We ran HISS on Si dangling bond back-bonded to two Si and one O near the Al₂O₃/Si(001) interface (0.6 Å into the Si from interface 1, the upper (001) face of Si against Al2O3, total charge 0, reaction: Si• + NH3 → Si-NH2 + H) (remark: one path at one site in one model; the bonds that change differ from those named; the released atom ends up bonded, not free; not checked against measurements) and found that its energy at the top of the minimum-energy path relative to the unreacted neutral dangling bond and isolated NH₃ is 0.80 eV and its final-state energy on the reaction path, measured from the unreacted neutral dangling bond and isolated NH₃ is 0.41 eV.

When Si dangling bond back-bonded to two Si and one O near the SiO₂/Si(001) interface (1.2 Å into the Si from interface 1, total charge 0, reaction: Si• + NH3 → Si-NH2 + H) is calculated with LC-ωPBE (remark: one path at one site in one model; the released atom ends up bonded, not free; an end point may not be fully relaxed; more than one step, with one saddle converged; not checked against measurements), the energy at the top of the minimum-energy path relative to the unreacted neutral dangling bond and isolated NH₃ is 0.50 eV.

When trivalent Si center back-bonded to two Si atoms and one O atom near the interface of Si(001)/SiO₂/HfO₂ (0.6 Å into the Si from interface 1, the upper (001) face of Si against SiO2, total charge 0, reaction: Si• + NH3 → Si-NH2 + H) is calculated with r2SCAN+rVV10 (remark: one path at one site in one model; the bonds that change differ from those named; the released atom ends up bonded, not free; may include a change elsewhere in the stack; not checked against measurements), the energy at the top of the minimum-energy path relative to the unreacted neutral dangling bond and isolated NH₃ is 0.14 eV.

We ran HISS on a Si DB with three C nearest neighbours near the interface of SiO₂/4H-SiC, polar faces (0.8 Å into the 4H-SiC from interface 1, the Si face, (0001), of 4H-SiC against SiO2, total charge 0, reaction: Si• + NH3 → Si-NH2 + H) (remark: one path at one site in one model; an end point may not be fully relaxed; more than one step, with one saddle converged; not checked against measurements) and found that its energy at the top of the minimum-energy path relative to the unreacted neutral dangling bond and isolated NH₃ is 2.64 eV.

We ran r2SCAN+rVV10 on a silicon dangling bond back-bonded to three silicon atoms near the interface of HfO₂ with Si(001) (0.7 Å into the Si from interface 2, the lower (001) face of Si against HfO2, total charge 0, reaction: Si• + NH3 → Si-NH2 + H) (remark: one path at one site in one model; the released atom ends up bonded, not free; more than one step, with one saddle converged; not checked against measurements) and found that its energy at the top of the minimum-energy path relative to the unreacted neutral dangling bond and isolated NH₃ is 0.09 eV.

We ran DFT-HSE06 on a Ga dangling bond back-bonded to three N atoms near the Al₂O₃/Al₀.₂₅Ga₀.₇₅N(0001) interface (0.9 Å into the Al0.25Ga0.75N from interface 1, the Ga face, (0001), of Al0.25Ga0.75N against Al2O3, total charge 0, reaction: Ga• + NH3 → Ga-NH2 + H) (remark: one path at one site in one model; the released atom ends up bonded, not free; not checked against measurements) and found that its energy at the top of the minimum-energy path relative to the unreacted neutral dangling bond and isolated NH₃ is 2.38 eV and its final-state energy on the reaction path, measured from the unreacted neutral dangling bond and isolated NH₃ is 1.98 eV.

When a Si dangling bond (backed by two Ge and one O) near the interface of HfO2/SiO2 on Si0.75Ge0.25(001) strained to Si (0.4 Å into the Si0.75Ge0.25 from interface 4, the lower (001) face of Si0.75Ge0.25 against SiO2, total charge 0, reaction: Si• + NH3 → Si-NH2 + H) is calculated with LC-ωPBE (remark: one path at one site in one model; the bonds that change differ from those named; the released atom ends up bonded, not free; a doubtful saddle; no saddle lies above both ends; not checked against measurements), the energy at the top of the minimum-energy path relative to the unreacted neutral dangling bond and isolated NH₃ is 0.27 eV.

We ran DFT-r2SCAN on an O3≡Si• dangling bond near the SiO₂/Si₀.₇₅Ge₀.₂₅(110) interface, with the Si₀.₇₅Ge₀.₂₅ pseudomorphically strained to Si (4.3 Å into the amorphous SiO2 from interface 2, total charge 0, reaction: Si• + NH3 → Si-NH2 + H) (remark: one path at one site in one model; the bonds that change differ from those named; an end point may not be fully relaxed; not checked against measurements) and found that its energy at the top of the minimum-energy path relative to the unreacted neutral dangling bond and isolated NH₃ is 0.10 eV.

When a threefold-coordinated Ge atom with one dangling bond and three O neighbours, near the interface between GeO₂ and Ge(001) (3.7 Å into the amorphous GeO2 from interface 2, total charge 0, reaction: Ge• + NH3 → Ge-NH2 + H) is calculated with r2SCAN+rVV10 (remark: one path at one site in one model; the bonds that change differ from those named; an end point may not be fully relaxed; not checked against measurements), the energy at the top of the minimum-energy path relative to the unreacted neutral dangling bond and isolated NH₃ is 0.91 eV.